DFT results

## tetragonal GaCo₁₁ (P4/mmm)
DFT-r2SCAN results
shear modulus: 94 GPa
Young's modulus: 243 GPa

## Hf10Ta2Be4CdSi8Te4 (C2/m)
r²SCAN+rVV10 results
shear modulus: 51 GPa
Young's modulus: 122 GPa

## trigonal Mg₂GeSeBrCl₃ (P3m1)
DFT-r2SCAN results
shear modulus: 10 GPa
Young's modulus: 24 GPa

## orthorhombic VS (Cmcm)
DFT-r2SCAN results
shear modulus: 64 GPa
Young's modulus: 158 GPa

## monoclinic Y₃₀CsN₃₀ (C2/m)
r²SCAN+rVV10 results
shear modulus: 109 GPa
Young's modulus: 264 GPa

## trigonal Hf₁₅Bi₆CsN₁₂ (P3̄1m)
DFT-r2SCAN results
shear modulus: 27 GPa
Young's modulus: 73 GPa

## monoclinic VLi₂KSi₄O₁₂ (C2)
DFT-r2SCAN results
shear modulus: 32 GPa
Young's modulus: 84 GPa

## tetragonal AuRuV₂ (P4/nmm)
DFT-r2SCAN results
shear modulus: 77 GPa
Young's modulus: 202 GPa